First-principles data

In experiments on Al2O3 (R-3c), the band gap is 8.7 eV (hR10, ceramic, >99% purity). At the MS2 level, alpha-Al2O3 (space group R-3c) shows a theoretical electronic band gap of 6.7 eV.